Calculated properties

a regular Si-Si bond with added H and Cl near the interface of SiO2 on Si(001) (model 2) (1.9 Å into the Si from interface 1) was studied in HSE06 (remark: one site in one model), where its total spin magnetic moment (q = +1) equals 1 μB and its maximum Hirshfeld spin moment on a single atom (Si), charge state +1 equals 0.38 μB.

Within HSE06, a Si vacancy near the interface of SiO2 on 4H-SiC(11-20) (4H-SiC side of interface 2, depth 3.8 Å, site with 4 C neighbors) (remark: one site in one model; the defect moves or rebonds away from this site) is found to have a total spin magnetic moment (q = +1) of 1 μB, a d_min(C–C) across the vacancy, q = +1 of 1.56 Å and a maximum Hirshfeld spin moment on a single atom (C), charge state +1 of 0.48 μB.

an O vacancy with added NH near the interface of amorphous SiO2 on amorphous InGaZnO4 (6.4 Å into the amorphous InGaZnO4 from interface 1) was studied in HSE06 (remark: one site in one model), where its total spin magnetic moment (q = +1) equals 1 μB and its maximum Hirshfeld spin moment on a single atom (N), charge state +1 equals 0.79 μB.

an adatom of H on free-standing monolayer WSe2 (2H) under 2% biaxial tension was studied in HSE06 (remark: the same atoms are lower as another defect; such sites, shapes and spins missed their lab check), where its M_tot (spin only, q = +1) equals 0.0 μB, its separation between the H atom and its closest neighbour, W, for q = +1 equals 1.73 Å, its perpendicular height of the H atom above the sheet's outermost atomic plane for q = +1 equals 0.14 Å, its net Bader charge of H in the +1 charge state equals -0.08 e, its M_tot (spin only, q = 0) equals 1 μB and its separation between the H atom and its closest neighbour, Se, for q = 0 equals 1.54 Å.